First-principles data

Task: estimate the r²SCAN result for orthorhombic Sc₃AuC (space group Imma).
Answer: interband ε2 at 0.5 eV 36, interband ε2 at 0.75 eV 23, interband ε2 at 1 eV 20, interband ε2 at 1.25 eV 11, interband ε2 at 1.5 eV 12 and interband ε2 at 2 eV 13

Q: What does r²SCAN give for TmSnGe (space group Cmcm)?
A: The interband ε2 at 0.5 eV is 57, the interband ε2 at 0.75 eV is 43, the interband ε2 at 1 eV is 28, the interband ε2 at 1.25 eV is 23, the interband ε2 at 1.5 eV is 21 and the interband ε2 at 2 eV is 17.

Q: What does r²SCAN give for orthorhombic ScMoB₂ (space group Pmc2₁)?
A: The interband ε2 at 0.5 eV is 15, the interband ε2 at 0.75 eV is 11, the interband ε2 at 1 eV is 7.9, the interband ε2 at 1.25 eV is 11, the interband ε2 at 1.5 eV is 16 and the interband ε2 at 2 eV is 17.

Q: What does r²SCAN give for orthorhombic Sr₂Cu₃Zn (space group Fmmm)?
A: The interband ε2 at 3 eV is 6.3 and the interband ε2 at 5 eV is 2.2.

Q: What does r²SCAN+rVV10 give for trigonal SnSbAs (space group P3m1)?
A: The interband ε2 at 0.5 eV is 105, the interband ε2 at 0.75 eV is 90, the interband ε2 at 1 eV is 47, the interband ε2 at 1.25 eV is 34, the interband ε2 at 1.5 eV is 27 and the interband ε2 at 2 eV is 13.

Task: estimate the r²SCAN result for orthorhombic La₃PdAu₃ (space group Imm2).
Answer: interband ε2 at 0.5 eV 63, interband ε2 at 0.75 eV 56, interband ε2 at 1 eV 40, interband ε2 at 1.25 eV 27, interband ε2 at 1.5 eV 18 and interband ε2 at 2 eV 9.9

Task: estimate the r²SCAN result for rhombohedral Ba₂CuZn₆Al (space group R3̄m).
Answer: interband ε2 at 3 eV 11 and interband ε2 at 5 eV 4.2

Q: What does r²SCAN+rVV10 give for orthorhombic PdInBi (space group Cmcm)?
A: The interband ε2 at 3 eV is 9.9 and the interband ε2 at 5 eV is 6.9.